Computed values

amorphous InGaZnO4 bearing 6.9 OH groups per square nanometer, surface O atom (bonded to Ga, and to Si of the adsorbate; 0.6 Å below the adsorbate-free surface's top heavy atom) beside the adsorbed product of the step O-H* + Si(OEt)4 → O-Si(OEt)3* + EtOH, adsorbed at a surface density of 0.86 × 10¹⁴ per cm² | r2SCAN+rVV10 (remark: one small patch, and a learned potential made the glass; the surface is metastable, as it has a lower form; the product may have lower forms) | d(O–Ga) 1.82 angstrom | r(O_surf–Si_ads) 1.60 angstrom